According to r2SCAN, Fe7Ni3 [C2/m] has a volume of 11.5 Å³/atom.

According to r2SCAN, CdZrF6 [Fm-3m] has a bulk modulus of 75 GPa.

According to r2SCAN0, Cs1 F13 Lu4 [Cm] has a net moment of 0.00 μB/atom.

According to r2SCAN+U, Ba1 Mn1 O4 Rb1 [Pnma] (remark: the magnetic order is undecided) has a net moment of 0.29 μB/atom.

According to r2SCAN, the (211) facet of cubic Laves phase SrAl2 has a surface energy of 0.84 J/m2.

At the r2SCAN level, Hg4 Rh1 [Im-3m] shows a volume of 24.5 Å³/atom.

According to r2SCAN+rVV10, Ca2 O1 Sb2 Sr2 [I4/mmm] has a net moment of 0.00 μB/atom.

At the derived from the RPA on formation and cohesion (on r2SCAN's orbitals) level, dolomite-type BaTi(BO3)2 [R-3] shows a formation energy per O atom by the RPA of -5.03 eV.

At the diffusion Monte Carlo on cohesion (with LDA's fixed nodes, against r2SCAN+rVV10) level, BaS3 (barium trisulfide) [P-42_1m] shows a correction by diffusion Monte Carlo to the cohesive energy of -0.20 eV per atom.

At the r2SCAN+U level, CuSiO3 (copper(II) metasilicate) [Pmma] shows a density of 4.01 g/cm³ and an energy above competing phases of 35 meV/atom.

According to spin-polarised G0W0 from HSE06 (with PBEsol+U's spin-orbit coupling added), Mg1 O4 Ti2 [I4_1/a] has a splitting of the conduction edge between the spins by G0W0 from HSE06 with spin-orbit coupling of 0.00 eV, a band gap by G0W0 from HSE06 with spin-orbit coupling of 2.36 eV and a margin from the conduction edge up to the lowest empty d level by G0W0 from HSE06 with spin-orbit coupling of 0.00 eV.

At the r2SCAN level, the (120) facet of β-NaFeO2-type magnesium silicon nitride shows a surface energy of 2.30 J/m2.

According to diffusion Monte Carlo on cohesion (with LDA's fixed nodes, against r2SCAN), stishovite (SiO2) [P42/mnm] has a correction by diffusion Monte Carlo to the cohesive energy of 0.04 eV per atom.

At the r2SCAN level, Fe3 Ga1 Ta2 [P6_3/mmc] shows a density of 12.14 g/cm³, an energy above competing phases of -37 meV/atom, a cohesive energy of 5.67 eV/atom and a states at Fermi level of 0.69 per eV per atom.

At the HSE06+D3 level, Se4 Te1 Zn5 [I-4m2] shows a bulk modulus in HSE06 of 66 GPa, a shear modulus in HSE06 of 28 GPa, a Young's modulus in HSE06 of 74 GPa, a mean sound speed of 2.541 km/s and a shear modulus of the softest plane and direction of 17.3 GPa.

At the the RPA on a reaction (on r2SCAN's orbitals) level, Cu3TaTe4 (copper tantalum telluride) [P-43m] shows an energy given off on taking up O2 by the RPA of 6.67 eV per molecule.

According to HSE06+D3, Ag1 Er1 Te2 [P-42_1m] has a bulk modulus in HSE06 of 52 GPa, a shear modulus in HSE06 of 27 GPa, a Young's modulus in HSE06 of 70 GPa, a mean sound speed of 2.045 km/s and a shear modulus of the softest plane and direction of 15.0 GPa.

At the r2SCAN level, the (111) surface of La5Ge6 [Cmmm] shows a work function of 3.20 eV.

According to r2SCAN+rVV10, Mg1 Se3 Zn2 [Cc] has a volume of 23.6 Å³/atom.

At the r2SCAN level, Co2 Si1 Zn1 [P4/mmm] shows an energy of formation of -0.27 eV/atom.

At the r2SCAN level, Na8 O18 Si7 [R-3m] shows an energy of formation of -2.67 eV/atom.

According to AFQMC on the volume (with the RPA's size correction and r2SCAN's curve), Mg3 N1 Sb1 [Pm-3m] has a bulk modulus by AFQMC of 85.4 GPa and a volume by AFQMC of 16.36 Å³ per atom.

At the r2SCAN level, B6 Cs2 H6 [Fm-3m] shows an energy of formation of -0.37 eV/atom.

According to G0W0 with the Bethe-Salpeter equation (from r2SCAN), Ca2ZnO3 [Cmc21] (remark: estimated for the indirect exciton, with the direct one at 4.37 eV) has a calculated optical gap by G0W0 and the Bethe-Salpeter equation of 4.23 eV.

According to r2SCAN, Cr2F5 (dichromium pentafluoride) [C2/c] has an energy of formation of -2.93 eV/atom.

According to HSE06, SrFeSbO5 [C2/c] has a largest atomic moment of 3.81 μB, a magnetisation of 0.00 T and a lead of parallel spins over the best other order of -17 meV per magnetic atom.

According to r2SCAN, Mo2N [I41/amd] has a net moment of 0.00 μB/atom.

At the HSE06 level, Al4 Ba1 S7 [Pmn2_1] shows a calculated least direct gap of 4.28 eV.

According to r2SCAN+rVV10, Ga2 Ge1 Te1 [I-42d] has a bulk modulus of 56 GPa.

According to r2SCAN, Sc3Co2Si3 [Cmcm] (remark: the magnetic order is undecided) has a net moment of 0.00 μB/atom.

At the HSE06 level, Ba2 Ge1 Se2 Te2 [P2_1/m] shows a calculated least direct gap of 1.57 eV.

At the r2SCAN level, Fe5 Ni4 [I4/mmm] shows a density of 8.43 g/cm³, an energy above competing phases of 9 meV/atom, a cohesive energy of 4.75 eV/atom and a states at Fermi level of 0.64 per eV per atom.